First-principles data

The neutral point defect Ag_Cu (site 2 of 3) in AgCu7 [Cmmm] (supercell of 32 atoms, under copper-rich conditions) was studied in DFT-HSE06 (remark: doubtful: it includes the strain energy of another functional's geometry), where its formation energy equals 0.11 eV.

Within BLYP, the neutral point defect V_La (site 2 of 4) in La9AlSn2 [P4/mmm] (24-atom cell, chemical potentials of the pure elements) (remark: doubtful: it includes the strain energy of another functional's geometry) is found to have a formation energy of 0.60 eV.

Within DFT-PBEsol, a neutral Sr vacancy in CsSr2Nb3O10 [P4/mmm] (32-atom cell, from the pure elements) (remark: doubtful) is found to have a formation energy of 9.28 eV.

Within SevenNet-l3i5 (machine-learned potential), the neutral point defect V_N in Zr3CN [R3m] (35-atom cell, chemical potentials of the pure elements) is found to have a formation energy of 3.10 eV.